Calculations on a neutral Al-site vacancy (VAl) (site 1 of 4) in In2Al4P5Sb (P3m1) (pure-element reservoirs, 36-atom supercell) with HSE06 (remark: doubtful: it includes the strain energy of another functional's geometry) yield an E_form of 2.7 eV.
Calculations on a neutral Ta-site vacancy (VTa) in TaSn2 (I4/mcm) (supercell of 24 atoms, under tin-rich conditions) with PBEsol yield an E_form of 1.1 eV.
Calculations on a neutral Mg-site vacancy (VMg) (site 1 of 3) in Mg3ZrIr4 (P4/mmm) (pure-element reservoirs, 32-atom supercell) with PBEsol yield an E_form of 3.9 eV.
With LDA, we obtain for a neutral Rb-site vacancy (VRb) in RbMnSe2 (I-4m2) (pure-element reservoirs, 36-atom supercell) (remark: doubtful: it includes the strain energy of another functional's geometry) an E_form of 2.6 eV.
With rev-vdW-DF2, we obtain for a neutral Pt antisite on the Pd site (PtPd) in PtPdAl (Pnma) (pure-element reservoirs, 24-atom supercell) (remark: doubtful: it includes the strain energy of another functional's geometry) an E_form of 0.0 eV.
Calculations on a neutral Ga-site vacancy (VGa) (site 1 of 3) in Ga3AlAsSb3 (P1) (pure-element reservoirs, 32-atom supercell) with r²SCAN (remark: doubtful) yield an E_form of 2.8 eV.
Calculations on a neutral Pt-on-Ga antisite in Pt2NiGa (P4/mmm) (32-atom cell, from the pure elements) with r²SCAN yield an E_form of 1.3 eV.
With LDA, we obtain for a neutral N-site vacancy (v_N) in V2ZnN (R-3m) (pure-element reservoirs, 28-atom supercell) (remark: doubtful: it includes the strain energy of another functional's geometry) an E_form of 4.0 eV.
Calculations on a neutral Ti-site vacancy (VTi) (next to 2 C and 4 N) in HfTi3C2N2 (P4/mmm) (pure-element reservoirs, 32-atom supercell) with PBEsol yield an E_form of 5.4 eV.
Calculations on a neutral Te-site vacancy (VTe) (site 1 of 4) in W2MoSe2Te4 (P3m1) (pure-element reservoirs, 36-atom supercell) with r²SCAN+rVV10 yield an E_form of 2.6 eV.
Calculations on a neutral S vacancy (next to 2 Pt and 1 S) in PtPdS4 (P21/c) (24-atom cell, from the pure elements) with SevenNet-0 (machine-learned potential) (remark: doubtful: it includes the strain energy of another functional's geometry) yield an E_form of 1.3 eV.
Calculations on a neutral Pd vacancy in Sc2PdZn5 (P21/m) (32-atom cell, from the pure elements) with PBEsol yield an E_form of 1.8 eV.